Simulation summary

## Hf(NEt2)4 adsorbed on amorphous SiO2 with 4.1 F per nm², adsorbed without dissociation, 0.69/nm²
rev-vdW-DF2//r2SCAN+rVV10 results
remark: not checked against measurements; one small patch, and a learned potential made the glass; the surface is metastable, as it has a lower form
adsorption energy, defined as E(adsorbate/surface) − E(surface) − E(free adsorbate): -1.12 eV